First-principles data

formula  space group  system  theory  remark  result
the gas-phase dissociative ionization e⁻ + RuMe2 → RuMe⁺ + CH3 + 2 e⁻  -  -  ωB97M-V//ωB97X-D3(BJ)  not checked against measurements; a ground state's spin is unsure  0 K thermochemical threshold energy 9.81 eV
ferroelectric orthorhombic HfO₂  -  Arᵢ center  DD-RSH-CAM  the guest may have taken a host atom's site  minimum Ar–Hf interatomic distance in charge state +2 2.44 Å
(Er, Ta) co-doped TiO₂ in the α-PbO₂ structure (1 Er and 1 Ta on Ti sites per 8 f.u.)  -  lowest-energy configuration found, zero stress  DFT-PBEsol  the same calculation in r2SCAN+rVV10 missed its lab check; the α-PbO2-type cell is partly reconstructed; these methods wrongly put other TiO2 phases below rutile; the α-PbO2-type cell's phonons weren't tested  energy with the rutile phase taken as zero -73.1 meV per formula unit
α-Ga₂O₃  -  Liᵢ center, in the q = +1 charge state  DFT-HSE06  -  Li–O interatomic distance (6 closest O neighbours) 2.01 Å; Li–O bond-stretching force constant (6 nearest O neighbours) 0.5 eV/Å²; Li–Ga interatomic distance (2 closest Ga neighbours) 2.22 Å; Li–Ga bond-stretching force constant (2 nearest Ga neighbours) 5.8 eV/Å²
amorphous gallium zinc oxide with an atomic Ga:Zn ratio of 1:5  -  Zn atom (bonded to 4 O; to 5 O without the defect; 3.46 Å from the defect) at an O vacancy (charge 0; the missing O was bonded to 4 Zn; nearest metals Zn at 1.4 Å, Zn at 1.9 Å, Zn at 1.9 Å, Ga at 3.3 Å and Zn at 3.5 Å)  DFT-r2SCAN  such values missed their lab check; a learned potential made the glass  ⁶⁷Zn quadrupolar coupling constant C_Q 21.0 MHz; electric-field-gradient (EFG) asymmetry η 0.68
the reaction Ni(Cp)* + O* → Ni(cyclo[CCHCHCHCH])* + OH* on Ni(111)  -  -  harmonic transition-state theory on r²SCAN+rVV10//rev-vdW-DF2  the same calculation in rev-vdW-DF2 missed its lab check on barriers  log10 of the site-normalized forward rate constant in s⁻¹ at unit coverages, 200 °C 0.4; log10 of the site-normalized forward rate constant in s⁻¹ at unit coverages, 300 °C 2.5; log10 of the site-normalized forward rate constant in s⁻¹ at unit coverages, 400 °C 4.0; log10 of the backward rate constant in site⁻¹ s⁻¹ at 300 °C and unit coverages 2.9
InGaZnO4  P2/m  N on O's site next to Zn on Ga's site, Ga and Zn ordered in rows, charge +3, spin 1/2, on the O site with 1 Ga and 3 In at a mean 2.15 Å, about C1 symmetry, nucleus: Ga with 5 O at 1.85 to 2.23 Å, 3.52 Å from the atom with the most spin  DD-PBE0 on HSE06 geometries  the isotropic part lacks core polarization  ⁶⁹Ga isotropic hyperfine coupling 0.60 MHz; dipolar hyperfine coupling T(⁶⁹Ga) (A∥ = A_iso + 2T) 0.42 MHz
clean α-Al₂O₃(0001)  -  surface Al atom (bonded to 3 O, and to C of the adsorbate; 0.3 Å above the adsorbate-free surface's top heavy atom) beside intact adsorbed Pt(MeCp)Me3, θ = 0.73 nm⁻²  HSE06 ΔSCF on r²SCAN+rVV10 geometries  its lab check passed, but had no case like this  EB(Al 2p3/2) − EB(substrate Al 2p3/2) -0.47 eV
reaction Al(CH3CH(CH3)O)(N(CH3)2)2* → Al(N(CH3)2)2* + CH3CH(CH3)O* on Al-terminated γ-TiAl(110)  -  -  optB88-vdW//rev-vdW-DF2  the same calculation in rev-vdW-DF2 missed its lab check  forward activation barrier from the adsorbed reactant 0.75 eV; energy of the activated complex relative to the reactant in the gas phase -2.43 eV
cubic Cu  Fm3̄m  pair of substitutional nickel (replacing copper) and interstitial oxygen atoms, 108-site cell, d_pair = 3.15 Å, 3 host neighbors in common, CN(O–Cu) = 6  DFT-r2SCAN  -  change in total relaxation volume on association of the two defects -0.2 Å³; maximum displacement d_max of the host atoms 0.18 Å; Bader charge on Ni -0.07 e; shortest Ni-Cu interatomic distance 2.49 Å; off-center displacement of Ni 0.05 Å; Bader charge on O -1.14 e
the reaction Sc(CH3NCH2)(N(CH3)2)* → Sc(N(CH3)2)* + CH3NCH2* on Al/Sc-terminated Al3Sc(111)  -  -  rev-vdW-DF2  -  transition-state Sc–C bond length for the bond being broken 2.81 Å; imaginary frequency of the transition state (magnitude, rigid slab) 69 1/cm; net adsorbate charge at the transition state from Bader analysis -0.91 e; change in forward activation energy on including zero-point energy 0.00 eV
amorphous InGaZnO_x (In/Ga/Zn molar ratio 1/1/2)  -  O atom (bonded to 1 In and 3 Zn; 2.99 Å from the defect) at interstitial H (charge -1; as H on metal; nearest metals Zn at 1.7 Å, Zn at 1.7 Å, Zn at 2.7 Å, In at 2.9 Å and Zn at 3.0 Å)  DFT-r2SCAN  such values missed their lab check; a learned potential made the glass; usually not the lowest form at this charge  C_Q (e²qQ/h) of ¹⁷O 2.52 MHz; electric-field-gradient (EFG) asymmetry η 0.82